Computed values

1. tetragonal VCr5Sn2 (P-4m2): MACE-MPA-0 (machine-learned potential) enthalpy of formation 0.24 eV per atom
2. tetragonal Hf3Fe (P4/mmm): LAK (remark: doubtful: it includes the strain energy of another functional's geometry) enthalpy of formation 0.12 eV per atom
3. hexagonal UAgGa (P63/mmc): LDA (remark: doubtful: it includes the strain energy of another functional's geometry) enthalpy of formation 0.07 eV per atom
4. monoclinic TiMoPd4 (C2/m): MACE-MPA-0 (machine-learned potential) enthalpy of formation -0.37 eV per atom
5. SnGeIn2O5 (P3m1): HSE06 (remark: doubtful: it includes the strain energy of another functional's geometry) enthalpy of formation -1.02 eV per atom
6. tetragonal Ag2GaAsSe4 (I-4): AM05 enthalpy of formation -0.17 eV per atom
7. AgSbO (Pnma): LAK (remark: doubtful: it includes the strain energy of another functional's geometry) enthalpy of formation -0.46 eV per atom
8. monoclinic MnNiCu5 (Cm): PBEsol (remark: not the ground state) enthalpy of formation 0.09 eV per atom
9. trigonal Cu2FeAlO4 (P312): PBEsol (remark: doubtful: the cell isn't fully relaxed) enthalpy of formation -1.54 eV per atom
10. W6SeS3 (Amm2): SCAN (remark: doubtful: it includes the strain energy of another functional's geometry) enthalpy of formation 0.09 eV per atom
11. monoclinic FeMoSe4 (P2/c): PET-OMat-S (machine-learned potential) enthalpy of formation -0.28 eV per atom
12. WC (I41/amd): BEEF-vdW (remark: doubtful: it includes the strain energy of another functional's geometry) enthalpy of formation 0.36 eV per atom [observed: WC (P-6m2): formation enthalpy = -40.2 kJ/mol (298 K)]